Calculated properties

rev-vdW-DF2//r²SCAN+rVV10 gives an inhibitor layer of pinacolborane (bound by HBpin → BC6H12O2* + ½ H2) on clean Cu(111) surface (1.48 nm² of surface per supercell) (remark: r2SCAN+rVV10 missed its lab check on layers' densities and losses) an areal density at saturation (limit: no sites left, or further molecules bound more than 0.5 eV less strongly than the first) of 2.7 molecules per nm². r²SCAN+rVV10 on rescaled rev-vdW-DF2 geometries predicts that In in place of one Co atom 0.1 Å below the Co/Si-terminated CoSi(100) surface (In relaxes off the site) (remark: the same calculation in rev-vdW-DF2 missed its lab check on pure metals; the slab may have a lower magnetic state) has an energy of the impurity at this site relative to the same kind of site 4.3 Å deep (negative means more stable here) of -4.07 eV.